DFT results

compound & space group & system & expt. & theory & remark & result \\
\hline
Al & P4132 & (001) surface, 6.9 Å film & Al (fcc, Fm-3m): work function 4.41 eV ((001) face) & DFT-HSE06 & - & work function 4.17 eV \\
Cd2HfSnO6 & R3 & Bi substituting for Sn, 1 in 4 & - & optPBE-vdW & doubtful & net spin magnetic moment per cell 0.408 μB; maximum local spin moment 0.078 μB \\